DFT results

compound	space group	system	method	result
Na2InBiI6	R3, no. 146	under biaxial strain of -1% in the (0001) plane	r2SCAN	volume 41.5 Å³ per atom
C2H9N4O4As	Cc	at 0.5 GPa	r2SCAN+D3(BJ)	volume 8.8 Å³ per atom
WMoRuCo5	Amm2, no. 38	-	HISS	density of states within about 0.4 eV of the Fermi level 0.382 states/eV per atom
Cu2HgSiTe4	Pmn21, no. 31	-	HSE06	calculated smallest direct gap 0.946 eV